| compound | symmetry | method | remark | result | experimental value |
|---|---|---|---|---|---|
| O3-NaScO2 | R-3m | r²SCAN | - | theoretical density 3.56 g/cm3; formation energy ΔE_cp relative to the most competing phases -195 meV per atom; atomization energy per atom 5.81 eV per atom | - |
| SmCo9Si2 | I41/amd | r²SCAN | 4f moments left out | net magnetization 1.07 μB/atom | saturation moment per atom 0.717 μB |